Simulation summary

[GGA-PBEsol] Ti2Ag4Ni2B (space group I4/mmm, tetragonal): net spin moment = 0.4 μB/atom